First-principles data

compound  space group  case  theory  lowest optical-branch frequency at the BZ center (negative for an imaginary mode) [cm-1]
Ti2CoCu  No. 123  -  DFT-PBEsol  101.0
YMnRh2  No. 123  -  DFT-PBEsol  102.5
AgCd  No. 221  +1.5% (001) biaxial strain  PET-OMat-S (machine-learned potential)  116.3
La3RuSn  Fmmm  -  PET-OMat-S (machine-learned potential)  39.13